Computed values

Within DFT-r2SCAN, a Ge_2Si≡Ge• centre near the interface of SiO2 on relaxed Si0.25Ge0.75(001) (0.5 Å into the Si0.25Ge0.75 from interface 2, total charge +1, reaction: Ge-H + H in a bond of the channel → bare Ge + H2) (remark: one path at one site in one model; the same calculation in HSE06 missed its lab check) is found to have an E_a (forward) of 1.31 eV, a reverse barrier of 0.57 eV and a ΔE = E_final − E_initial of 0.74 eV. the short-circuited Mo(110)/Pca2_1-ZrO2(001)/Mo(110) heterostructure (8 cation layers thick, bcc Mo strained to match the film, single domain with abrupt interfaces, polarization relative to cubic fluorite) was studied in TASK on r2SCAN+rVV10 geometries (remark: the same calculation in HSE06 missed its lab check), where its φ_Bn at the interface where P points from the electrode into the film equals 1.76 eV, its electron barrier height for polarization directed toward the interface equals 1.57 eV, its hole injection barrier at the electrode from which the polarization points away equals 3.36 eV and its p-type Schottky barrier with polarisation pointing towards the interface equals 3.55 eV. gaseous ZrCp2Cl⁻ (singlet, anion of: chlorobis(cyclopentadienyl)zirconium) was studied in PBE0-D3(BJ)//ωB97X-D3(BJ) (remark: a ground state's spin is unsure), where its singlet-to-triplet electronic energy change equals -0.02 eV. Fd-3m Ge_(1−x)B_x with x = 0.781% (3.4×10²⁰ substitutional B atoms per cm³) (neutral dopants in a periodic supercell, undoped r2SCAN lattice parameters, without SOC, CBM taken at L) was studied in LAK on r2SCAN geometries (remark: not checked against measurements), where its free-hole density normalized to the dopant density (p/N_dop) equals 1. Within r2SCAN+rVV10 with PBEsol's Born charges and ε∞, the layered Ruddlesden-Popper perovskite Ca3Zr2O7 ((001) film at 0% biaxial strain, space group Cmc21, the ideal Ruddlesden-Popper cell's axes a ≤ b, single domain at 0 K and fixed strain) (remark: not checked against measurements) is found to have an out-of-plane dielectric constant between fields of ±1 MV/cm of 21.7, a through-thickness polarization induced by a 1 MV/cm field of 1.83 μC cm⁻² and a capacitive energy density at 1 MV/cm (E ⊥ film plane) of 0.91 J/cm³. The reaction SiH2CH3* → SiH* + CH4(g) (elimination from an adsorbed fragment; the group's CH3 leaves with one of its own H atoms) at the two atoms of one dimer (Ge-SiH2CH3 and Ge-H) on otherwise H-terminated Si(001)-(2×1) (2.36 nm² surface cell) was studied in r2SCAN+rVV10 (remark: not checked against measurements), where its reaction barrier equals 2.78 eV and its E_a,rev (from adsorbed products) equals 1.10 eV. gaseous RhOF2 (name: difluorooxorhodium) was studied in r2SCAN-D4//ωB97X-D3(BJ) (remark: not checked against measurements), where its vertical IE equals 11.14 eV, its vertical electron affinity equals 2.11 eV and its EA (adiabatic) equals 2.92 eV. Within DFT-r2SCAN, ruthenium in an interstitial position in cuprite Cu2O (remark: the guest may have taken a host atom's site; this charge state isn't settled) is found to have a QTAIM charge of the Ru atom with the defect in the +1 charge state of 0.56 e. regular Ga-O bond near the a-Al2O3/a-InGaZn4O7 interface (0.3 Å into the amorphous InGaZn4O7 from interface 1, total charge 0, reaction: Ga-O + H2 → Ga-H + H-O) was studied in DFT-r2SCAN (remark: one path at one site in one model; an end point may not be fully relaxed; the products have a lower arrangement; not checked against measurements), where its E_FS relative to neutral site + H2(g) equals 1.80 eV. Within transition-state theory on optB88-vdW//r2SCAN+rVV10, the reaction MoO2Cl2 → MoO2Cl* + Cl* at a full inhibitor layer of acetylacetone (enol) (bound by Hacac → C5H7O2* + ½ H2; 3.4 per nm²) on pristine (100) surface of TiN (1.78 nm² supercell, gas pressure 10 Pa) (remark: not checked against measurements; the adsorbed precursor is ionized, so this holds only at about one per cell; with estimated vibrations) is found to have an Arrhenius activation energy E_a with the adsorbed state as initial state, T = 400 °C of 1.39 eV, a base-10 logarithm of the unimolecular rate constant from the adsorbed state in s⁻¹ at 400 °C of 0.2 and a log10 of the site-normalized forward reaction rate in s⁻¹ at 400 °C, treating the reaction as irreversible of -5.2. O interstitial in low-density amorphous InGaZnO4 (5.53 g/cm³) (site with a peroxo group for q = 0, binding Ga (1.91 Å) and Zn (2.02 Å) through one O, Zn (1.90 Å) and In (2.20 Å) through the other) was studied in HSE06 (relaxed in HSE06) (remark: a learned potential made the glass; not checked against measurements, and a related check on crystals missed; one site in one model; includes a lasting rearrangement of the glass; a lower form of another sort isn't counted), where its (0/-1) defect level below the bottom of the conduction band equals 0.85 eV, its (-1/-2) defect level below the bottom of the conduction band equals 1.65 eV, its (0/-1) defect level above the top of the valence band equals 1.83 eV and its (-1/-2) defect level above the top of the valence band equals 1.02 eV. Within r2SCAN ΔSCF on r2SCAN+rVV10 geometries, a Si atom (in C2H8NSi; bonded to 2 H and N, and to O of the surface) of the adsorbed product of the step O-SiH(NMe2)2* → O-SiH2(NMe2)* + MeN=CH2 (earlier: SiH(NMe2)3 binds at O-H and loses NMe2 as HNMe2) on α-cristobalite SiO2(101) surface with 4.9 single silanol groups per nm² (at a coverage of 0.61/nm²) (remark: not checked against measurements; the product may have lower forms) is found to have a core-level Si 2p3/2 binding-energy shift (relative to Si bonded to H and 3 N in gaseous SiH(NMe2)3) of 1.39 eV, an initial-state part of the Si 2p3/2 shift (relative to Si bonded to H and 3 N in gaseous SiH(NMe2)3) of 1.66 eV and a final-state (screening) part of the Si 2p3/2 shift (relative to Si bonded to H and 3 N in gaseous SiH(NMe2)3) of -0.27 eV. Within PBEsol ΔSCF on r2SCAN+rVV10 geometries, bare θ-TaN(0001), ending in Ta (remark: its lab check passed, but had no case like this) is found to have a bulk N 1s BE (interior line, vs. E_F, calibrated to one measured peak) of 398.23 eV. Within r2SCAN on r2SCAN+rVV10 geometries, the reaction Si-O + NH3 → Si-NH2 + H-O of one molecule with one Si-O bond in a-SiO2 with OH:Si = 1:6 (Si36O75H6 cell) (single 1.64 Å bond picked for low TS energy, attacked Si 4-fold coordinated by O, leaving O 2-fold coordinated by Si, bond angle at that O 120°) (remark: not checked against measurements; the glass is a bond-switching model) is found to have an energy of the molecular precursor state relative to the gas-phase molecule plus the empty glass of -0.36 eV. polar orthorhombic Hf0.5Zr0.5O2 (space group 29) with cation-site Sb at 18.8% and compensating O vacancies on 4.69% of the O sublattice (fully relaxed Hf13Zr13Sb6O61 supercell, one special quasi-random structure) was studied in DFT-PBEsol (remark: not checked against measurements), where its mean high-frequency relative permittivity equals 5.68. Within PBEsol + Boltzmann transport with a constant mean free path, jacutingaite (HgPt2Se3) (structure optimized with r2SCAN) (remark: the same calculation in r2SCAN missed its lab check) is found to have a single-band carrier concentration at 295 K from the absolute value of the mean R_H of 0.341 ×10²² cm⁻³ and a μ_H/λ at 295 K (mean free path λ in nm) of 2.62 cm²/(V s).